LiCuInI3 (Cmcm); vdW-DF3-opt2; average volume per atom 29.8 Å³/atom
Mo₆IrSi (Pm3̄); DFT-PBEsol; average volume per atom 14.8 Å³/atom